{"compound": "Ag4SiCS6", "space_group": "Pm", "method": "r2SCAN meta-GGA", "remark": "doubtful", "electron effective mass [m_e]": 0.48}
{"compound": "W3SSe5", "space_group": "Cm", "method": "rev-vdW-DF2", "remark": "doubtful", "electron effective mass [m_e]": 0.52}
{"compound": "La2Y3LuO9", "space_group": "P3m1", "method": "r2SCAN meta-GGA", "electron effective mass [m_e]": 1.02}
{"compound": "ScBiO3", "space_group": "Cc", "system": "+0.75% uniaxial strain along [001]", "method": "r2SCAN meta-GGA", "electron effective mass [m_e]": 0.52}